DFT results

DFT-PBEsol gives Ta_2 cluster on 1L-WSe₂ (unreacted with the surface) (remark: the same calculation in r2SCAN+rVV10 missed its lab check; rests on an intact structure that is metastable against reacting with the surface; the heaped form may be barely stable, or a saddle; the flat form isn't level) an energy of the heaped or upright form less the flat-lying form of 1.03 eV. harmonic transition-state theory on rev-vdW-DF2 predicts that c-[C(CH₂)CHCHCHCH]* + O* → c-[C(CH)CHCHCHCH]* + OH* on Ir(111) (remark: this method missed its lab check on barriers) has a log10 of the forward rate constant in s⁻¹ at 200 °C, per site at unit coverages of -1.9, a log10 of the forward rate constant in s⁻¹ at 300 °C, per site at unit coverages of 0.7, a log10 of the forward rate constant in s⁻¹ at 400 °C, per site at unit coverages of 2.6 and a log10 of the reverse rate constant in s⁻¹ at 300 °C, per site at unit coverages of 7.9. rev-vdW-DF2 predicts that CNH* → NH* + C* on Al/Ir-terminated IrAl(110) (remark: this method missed its lab check) has a barrier height from the adsorbed reactant to the transition state of 1.98 eV. HSE06 on r²SCAN+rVV10 geometries gives zinc blende GaN with Dy on 25% of the cation sites (stress-free, one quasi-random Ga36Dy12N48 cell) (remark: not checked against measurements) an energy difference from the wurtzite phase, E − E_wurtzite of 79.7 meV per formula unit. transition-state theory on r²SCAN+rVV10 gives the reaction SiHCl3(g) → SiHCl2* + Cl* (dissociative adsorption; the two halves go to the two atoms of one dimer) at whichever two nearby dimer atoms give the lowest path (bare Si and bare Si) on biaxially strained (+1.5%) clean Si(001)-(2×1) (2.44 nm² cell) (remark: this method missed its lab check on barriers; a barrierless path may exist) a base-10 logarithm of the per-site rate (s⁻¹, per free site) of barrier crossing from the gas at 1 Torr and 400 °C of 2.4, a base-10 logarithm of the per-site rate (s⁻¹, per free site) of barrier crossing from the gas at 1 Torr and 600 °C of 2.2, a base-10 logarithm of the per-site rate (s⁻¹, per free site) of barrier crossing from the gas at 1 Torr and 800 °C of 2.1, a base-10 logarithm of the per-site rate (s⁻¹, per free site) of barrier crossing from the gas at 1 Torr and 1000 °C of 2.0, a log10 k_ads→TS (k in s⁻¹) at 400 °C of 10.9 and a log10 k_ads→TS (k in s⁻¹) at 600 °C of 11.1. scalar-relativistic r²SCAN gives a single gas-phase pair of neutral K and Ga atoms (lowest electronic state found, the interaction energy over the bare nuclei's repulsion) (remark: not checked against measurements) an interatomic screening function at 1.8 Å separation of 0.00104, an interatomic screening function at 2 Å separation of 0.000556, an interatomic screening function at 2.2 Å separation of 0.000253, an interatomic screening function at 2.4 Å separation of 6.6e-05, an interatomic screening function at 2.6 Å separation of -3.97e-05 and an interatomic screening function at 2.8 Å separation of -0.000142. a collision-limit estimate on ωB97M-V//PBE0-D3(BJ) predicts that the gas-phase reaction SnMe3(OMe) → SnMe2(OMe) + Me (remark: not checked against measurements) has a log10 k_∞ (s⁻¹), upper bound, 200 °C of -13.4, a log10 k_∞ (s⁻¹), upper bound, 300 °C of -7.8 and a log10 k_∞ (s⁻¹), upper bound, 400 °C of -3.9. ωB97M-V//r²SCAN+rVV10 predicts that AlMe2Cl adsorbed on zinc-blende ZnS(110), with one H2S for each top Zn, a third of them split into SH and H (coverage 0.82 per nm², intact) (remark: not checked against measurements) has an adsorption energy relative to half a free dimethylaluminum chloride molecule, [AlMe2Cl]2 of -0.66 eV. r²SCAN-D4/SMD//B3LYP-D4 predicts that Si–N bond cleavage in Si(NH₂)₃-NHCH₃ (a cluster model of SiCN) by HF together with H₃O⁺ in aqueous solution (3 further explicit waters, etchant at 1 mol/L, its parts already together, associative path) (remark: this method missed its lab check) has a G_rel of the 3rd intermediate (adduct, T = 25 °C, zero at isolated reactants) of -128.6 kJ/mol, a free energy ΔG at 25 °C of transition state 4 (formation of the Si-F bond) relative to the free reactants of -86.8 kJ/mol, a Gibbs free energy of the fourth intermediate (adduct) relative to the separated reactants at 25 °C of -165.7 kJ/mol, a Gibbs energy at 25 °C of the fifth transition state, in which the silicon–nitrogen bond breaks, measured from the separate reactants of -122.5 kJ/mol and a Gibbs energy ΔG of the post-reactive complex relative to the reactants at infinite separation (25 °C) of -215.4 kJ/mol. a mean-field microkinetic model on optB88-vdW//rev-vdW-DF2 (worse than guessing on published processes) predicts that Al₃Ta-on-Al₃Ta(110) thermal ALD (Al-terminated starting surface, TaI₅ pulse, then AlI₃ pulse, then H₂ pulse) (doses: 10 Pa for 2 s then 100 Pa for 10 s then 100 Pa for 10 s, with 5 s purges) (remark: this model missed its lab check; growth from the precursor alone may be false; no growth of Al3Ta; that may be false, as this functional puts deposition too far uphill; not yet steady; the outcome rests on a by-product's vapour pressure, which is very unsure) has a net per-cycle Al growth at 200 °C of -0.11 atoms/nm² and a net per-cycle Ta growth at 200 °C of 0.00 atoms/nm². ωB97X-D3(BJ) predicts that gaseous GaMe(OtBu)⁺ (singlet, cation of: (tert-butoxo)(methyl)gallium) has a center-to-ligand Ga-C separation of 1.904 Å, a d(Ga–O) of 1.705 Å and an angle C-Ga-O of 173 deg. r²SCAN ΔSCF on r²SCAN+rVV10 geometries predicts that an N atom (in C6H16HfN2; bonded to 2 C and Hf; one of 2 alike) of the adsorbed product of the step O-H* + O-Hf(NEtMe)3* → (O)2Hf(NEtMe)2* + HNEtMe (earlier: Hf(NEtMe)4 binds at O-H and loses NEtMe as HNEtMe) on α-cristobalite SiO₂ (101) with silanol number α_OH = 4.9 nm⁻² (single silanols) (coverage 0.61 per nm²) (remark: not checked against measurements; the product may have lower forms) has a change in N 1s binding energy from its value for N bonded to 2 C and one Hf in tetrakis(ethylmethylamido)hafnium(IV) vapour of 0.62 eV, an initial-state component of the N 1s XPS chemical shift relative to nitrogen bonded to 2 C and Hf in gaseous tetrakis(ethylmethylamido)hafnium of 1.04 eV and a screening part of the N 1s CLS (ref. N bonded to 2 C and Hf in TEMAH gas) of -0.42 eV. r²SCAN + spin-orbit coupling gives TiRuSi (Ima2) (r2SCAN structure, axes c < a < b) an areal ballistic conductance for transport normal to the (111) plane of 0.235 ×10¹⁵ S/m². hybrid DFT (HSE06) predicts that P on Mo's site in free-standing monolayer 2H-MoTe2 (remark: such values missed their lab check) has a (1+/0) charge transition level above the VBM of 0.19 eV, a (1+/0) charge transition level below the CBM of 1.38 eV, a (+1/0) charge transition level relative to the vacuum level of -5.02 eV, a (0/1-) charge transition level above the VBM of 0.91 eV, a (0/1-) charge transition level below the CBM of 0.66 eV and a (0/-1) charge transition level relative to the vacuum level of -4.31 eV. PBEsol ΔSCF on r²SCAN+rVV10 geometries predicts that a surface O atom (bonded to 3 Al; accepting an H bond from O; 2.9 Å below the adsorbate-free surface's top heavy atom) beside reacted SiHCl3 (split into Cl2H2OSi (with OH from the slab, with no bond to the surface) and Cl (on Al)) on amorphous Al₂O₃ with 7.2 OH groups/nm² (coverage 0.90 per nm²) (remark: its lab check passed, but had no case like this; one small patch, and a learned potential made the glass; the surface is metastable, as it has a lower form; other products may be lower) has an O 1s core ionization energy (relative to the vacuum level of the surface with no adsorbate, calibrated using one experimental peak) of 535.84 eV and an oxygen 1s core-electron binding energy shift (ΔCEBE) from the same level in the substrate of -0.20 eV. DFT (LDA) gives polar o-ZrO₂ with 6.25% of the cations replaced by In and 1.56% of the O sites left vacant as compensation (stress-free, one quasi-random Zr30In2O63 cell, uniform polarization reversal with oxygen crossing the cation planes, through Pbcm) (remark: not checked against measurements) a polarization reversal barrier of 147.2 meV per formula unit, an energy difference between the reversed and initial states at fixed dopant positions of 12.0 meV per formula unit and a ferroelectric polarization P_s along c, half of the total reversal 2P_s of 67.2 μC cm⁻². DFT (r2SCAN) predicts that an O atom (bonded to 2 Ga and 1 Zn; 2.74 Å from the defect) at interstitial H (charge -1; as a hydroxyl; nearest metals Ga at 2.3 Å, In at 2.6 Å, Zn at 3.0 Å, Ga at 3.1 Å and In at 3.1 Å) in reduced-density amorphous InGaZnO₄ (ρ = 4.75 g cm⁻³) (remark: not checked against measurements; a learned potential made the glass; metals trap two of the electrons, and in HSE06 such forms are almost never as stable as charge +1; without the cell's charged background, about 0.2 eV higher per unit of positive charge; with the core hole its sign may differ) has an O 1s XPS binding energy shift (initial-state approximation) referenced to the mean of all O sites in the defect-free film of 0.03 eV and an initial-state contribution to the O 1s binding energy shift, referenced to the same atom with no defect present of -0.14 eV. rev-vdW-DF2 with HSE06 band edges gives a B-for-In substitution in bixbyite In₂O₃ (on the 24d site with 6 O neighbours at a mean 2.19 Å, with the pure elements as reservoirs) (remark: not checked against measurements) a formation energy with the Fermi level at midgap of 0.14 eV and a preferred defect charge q with the electron chemical potential at mid-gap of 0.00 e. r²SCAN+rVV10 gives a (0001) slab in vacuum with 6 cation layers cleaved from bulk wurtzite AlN (space group P6_3mc) (2×2 cell, with 4 × (NH2⁻ added on the positive face and H⁺ added on the negative face) per 33 Å² cell) (remark: not checked against measurements) a d_avg(NH–cation) for 3-fold coordination at the negative polar surface of 1.89 Å and an average Bader charge of NH coordinated to 3 cations on the negatively polarized surface of -1.75 e. LAK on r²SCAN geometries predicts that a Zn atom (bonded to 5 O; 3.74 Å from the defect) at an O vacancy holding one H (charge +1; as H on metal; the missing O was bonded to 2 In, 1 Ga and 1 Zn; nearest metals In at 2.0 Å, In at 2.2 Å, Ga at 2.3 Å, Zn at 2.9 Å and Ga at 3.3 Å) in amorphous multicomponent oxide with In, Ga and Zn cations in a mole ratio of 3:1:2 (remark: such values missed their lab check; a learned potential made the glass) has a ⁶⁷Zn C_Q of 14.1 MHz. DFT (r2SCAN) gives a H–Mg defect pair (Hᵢ–Mg(Hf)) in monoclinic HfO₂ (P2₁/c) (charge -1, atom: O with 1 H at 0.99 Å, 2 Hf at 2.13 to 2.23 Å and 1 Mg at 2.25 Å, 1.0 Å from the defect) an O Bader charge q (ground state) of -1.38 e and a change in O Bader charge relative to the perfect crystal of -0.09 e. r²SCAN+rVV10 gives Pt_6 cluster on graphene (lowest flat-lying form) (remark: the flat form isn't level) a minimum intra-cluster Pt-Pt bond length of 2.49 Å, a shortest bond length to surface C of 2.39 Å, a cluster net charge from Bader analysis of 0.05 e, a cluster net spin magnetic moment from Hirshfeld analysis of 5.7 μB and an adhesion energy relative to the free cluster frozen in its supported geometry (positive = bound) of 1.52 eV. r²SCAN-D4/SMD//B3LYP-D4 predicts that the Si-Si cleavage step of SiGeSn etching by aqueous HF (modeled with the Si(SiH₃)(SnH₃)(OH)-SiH₃ cluster) (3 further explicit waters, etchant at 1 mol/L, associative path) (remark: this method missed its lab check; a structure keeps a stray imaginary mode) has a ΔG(TS2) vs. separated reactants (Si–Si cleavage, 2 H transfers, 25 °C) of 96.5 kJ/mol. transition-state theory on rev-vdW-DF2//r²SCAN+rVV10 gives bis(ethylcyclopentadienyl)ruthenium adsorbed on a full inhibitor layer of trimethoxy(phenyl)silane (bound by SiPh(OMe)3 → SiC8H11O2* + CH3O*; 1.1 per nm²) on TiN(100) (clean surface) (1.78 nm² cell, gas at 10 Pa) (remark: not checked against measurements; with estimated vibrations) a log10(equilibrium coverage) of the molecularly adsorbed species at 250 °C, as a fraction of sites and with reactions neglected of -7.3. DFT-PBEsol predicts that CoSi₂ (Fm3̄m) (fluorite-type structure, in compression along [111], other stresses relaxed) (remark: past the first instability in r2SCAN) has a σ_true (compression positive) at compressive strain ε = 20% of 56.6 GPa. r²SCAN+rVV10//rev-vdW-DF2 gives the loss of one H atom from adsorbed CH₃N(C)CH₂CH₂NCH₃ to the Al/Ni-terminated NiAl(110) surface, leaving CH₃N(C)CH₂CH₂NCH₂* and H* (remark: not checked against measurements) a reaction energy with each species adsorbed separately of -0.13 eV. r²SCAN+rVV10 gives a shorted capacitor of polar (Pca21) Hf0.5Zr0.5O2 (001) between Al(111) electrodes (8 cation planes thick, ordered alloy, fcc Al strained to fit the film, abrupt single-domain model, polarization counted from cubic fluorite, planes counted from the interface that the polarization points away from) (remark: not checked against measurements; the electrode is strained by up to 6.9%) a cation–anion polar displacement along the film normal in cation plane 2 of 0.29 Å, a cation–anion polar displacement along the film normal in cation plane 3 of 0.30 Å, a cation–anion polar displacement along the film normal in cation plane 4 of 0.30 Å, a cation–anion polar displacement along the film normal in cation plane 5 of 0.30 Å, a cation–anion polar displacement along the film normal in cation plane 6 of 0.31 Å and a cation–anion polar displacement along the film normal in cation plane 7 of 0.31 Å. B2GP-PLYP-D3(BJ)//ωB97X-D3(BJ) predicts that the gas-phase dissociation GeF4(py) → GeF3(py) + F (py: pyridine) (remark: not checked against measurements) has a BDE at 0 K of 5.41 eV. scalar-relativistic r²SCAN predicts that a single gas-phase pair of neutral Pd and Pb atoms (lowest electronic state found, spin-unrestricted) has a net number of unpaired electrons at 1.6 Å of 2, a net number of unpaired electrons at 1.8 Å of 0.00, a net number of unpaired electrons at 2 Å of 0.00, a net number of unpaired electrons at 2.2 Å of 0.00 and a net number of unpaired electrons at 2.4 Å of 0.00. a collision-limit estimate on ωB97M(2)//PBE0-D3(BJ) gives the gas-phase reaction Mn(triaz)2 → Mn(triaz) + triaz (triaz: 1,3-diisopropyltriazenido) (remark: not checked against measurements) a log10 k_∞ (s⁻¹), upper bound, 200 °C of -21.9, a log10 k_∞ (s⁻¹), upper bound, 300 °C of -14.4 and a log10 k_∞ (s⁻¹), upper bound, 400 °C of -9.1. rev-vdW-DF2 predicts that gaseous Mo(iPr-amd)(C5Me5)(NtBu) (from the crystal with space group P212121, 4 formula units per primitive cell) has a μ of 2.00 D, a mean Mo-N bond length of 2.027 Å and a mean Mo-C bond length of 2.360 Å. optB88-vdW//rev-vdW-DF2 predicts that the reaction Ru(Me-amd)2(CO)2* + H* → Ru(Me-amd)(CO)2* + HMe-amd* on Ru/Si-terminated CsCl-type RuSi(110) (HMe-amd: N,N'-dimethylacetamidine, Me-amd: N,N'-dimethylacetamidinate) (remark: this method puts whole depositions too far uphill) has a reaction energy with each species adsorbed separately of -2.45 eV.